Task: estimate the DD-r²SCANH result for a Fe dopant on a Ga site (site 3 of 8) in monoclinic ordered GaAs0.875Sb0.125 (space group Pm) (1 in 16) (remark: doubtful).
Answer: computed largest gap near EF 0.363 eV and computed energy of the lowest unoccupied state relative to the highest occupied state 0.000 eV